barium lead hafnium oxide BaPbHf2O6 (P4/mmm), -2.4% biaxial strain in the (001) plane by r²SCAN → unit cell dimension a 5.734 angstrom, c 4.213 angstrom, density 9.560 g/cm^3, average nearest-neighbour interatomic distance 2.211 angstrom, shortest bond length from Ba to its first coordination sphere 2.867 angstrom, maximum first-shell Ba–neighbour separation r_max 2.923 angstrom
MgGeTi2O6 (R3) by PBEsol → unit cell dimension a 5.146 angstrom, c 14.22 angstrom, density 4.409 g/cm^3, average nearest-neighbour interatomic distance 1.933 angstrom, shortest bond length from O to its first coordination sphere 1.868 angstrom, maximum first-shell O–neighbour separation r_max 2.305 angstrom
zirconium tungsten molybdenum nitride ZrWMo2N4 (P2/m), at 3 GPa by r²SCAN → unit cell dimension a 4.983 angstrom, lattice parameter b 2.915 angstrom, c 5.763 angstrom, density 10.38 g/cm^3, average nearest-neighbour interatomic distance 2.177 angstrom, shortest bond length from Mo to its first coordination sphere 2.186 angstrom
scandium indium aluminum oxide ScIn2AlO6 (R3) by PBEsol → unit cell dimension a 5.265 angstrom, c 13.96 angstrom, density 5.910 g/cm^3, average nearest-neighbour interatomic distance 1.983 angstrom, shortest bond length from Sc to its first coordination sphere 2.039 angstrom, maximum first-shell Sc–neighbour separation r_max 2.190 angstrom
Ga6N5P (Cm), +3% biaxial strain in the (001) plane by PBEsol → unit cell dimension a 12.55 angstrom, lattice parameter b 3.389 angstrom, c 7.685 angstrom, density 5.493 g/cm^3, average nearest-neighbour interatomic distance 2.000 angstrom, shortest bond length from N to its first coordination sphere 1.956 angstrom
manganese zinc sulfide MnZnS2 (Cm), +1.5% biaxial strain in the (001) plane by PBEsol → unit cell dimension a 6.579 angstrom, lattice parameter b 3.869 angstrom, c 6.251 angstrom, density 3.850 g/cm^3, average nearest-neighbour interatomic distance 2.324 angstrom, shortest bond length from Mn to its first coordination sphere 2.312 angstrom
Mn2Co5Ni (P4/mmm) by PBEsol (remark: doubtful) → unit cell dimension a 2.423 angstrom, c 13.90 angstrom, density 9.426 g/cm^3, average nearest-neighbour interatomic distance 2.421 angstrom
NbSbBr (P3m1), -1% biaxial strain in the (0001) plane by PBE+D3(BJ) → unit cell dimension a 3.211 angstrom, c 7.629 angstrom, density 7.181 g/cm^3, average nearest-neighbour interatomic distance 2.740 angstrom, shortest bond length from Sb to its first coordination sphere 2.966 angstrom, maximum first-shell Sb–neighbour separation r_max 3.211 angstrom
HfTi3Si3Ge (Pm) by PBE → unit cell dimension a 5.105 angstrom, lattice parameter b 3.709 angstrom, c 6.691 angstrom, density 6.277 g/cm^3, average nearest-neighbour interatomic distance 2.538 angstrom, lattice parameter β (conventional cell) 90.50 degrees
intermetallic Mn3FeNi12 (P4/mmm), +1.5% biaxial strain in the (001) plane by LDA → unit cell dimension a 3.506 angstrom, c 13.59 angstrom, density 9.194 g/cm^3, average nearest-neighbour interatomic distance 2.436 angstrom, shortest bond length from Mn to its first coordination sphere 2.438 angstrom, maximum first-shell Mn–neighbour separation r_max 2.479 angstrom
strontium vanadium tantalum oxide Sr4VTaO8 (Cmmm) by PBE+U → unit cell dimension a 5.684 angstrom, lattice parameter b 12.70 angstrom, c 5.647 angstrom
Hf4Zr3N7 (R-3m), +0.5% uniaxial strain along [0001] by PBEsol → unit cell dimension a 3.189 angstrom, c 55.10 angstrom, density 11.14 g/cm^3, average nearest-neighbour interatomic distance 2.243 angstrom, shortest bond length from Hf to its first coordination sphere 2.222 angstrom, maximum first-shell Hf–neighbour separation r_max 2.261 angstrom
zirconium niobium tantalum silicide ZrNb2TaSi8 (C222), +3.6% biaxial strain in the (001) plane by r²SCAN → unit cell dimension a 5.037 angstrom, lattice parameter b 9.034 angstrom, c 8.354 angstrom, density 5.964 g/cm^3, average nearest-neighbour interatomic distance 2.610 angstrom, shortest bond length from Zr to its first coordination sphere 2.710 angstrom
potassium sodium cobalt selenide KNaCo4Se4 (C2/m), +1.5% biaxial strain in the (001) plane by PBE → unit cell dimension a 13.63 angstrom, lattice parameter b 3.922 angstrom, c 7.668 angstrom, density 5.197 g/cm^3, average nearest-neighbour interatomic distance 2.541 angstrom, shortest bond length from Co to its first coordination sphere 2.338 angstrom
magnesium silicide MgSi3 (P-6m2) by PBE → unit cell dimension a 3.043 angstrom, c 8.256 angstrom, density 2.723 g/cm^3, average nearest-neighbour interatomic distance 2.650 angstrom
indium gallium aluminum arsenide InGa3Al2As6 (P3m1), +0.5% biaxial strain in the (11-20) plane by r²SCAN → unit cell dimension a 4.058 angstrom, c 20.16 angstrom, density 4.798 g/cm^3, average nearest-neighbour interatomic distance 2.480 angstrom, shortest bond length from In to its first coordination sphere 2.568 angstrom, maximum first-shell In–neighbour separation r_max 2.647 angstrom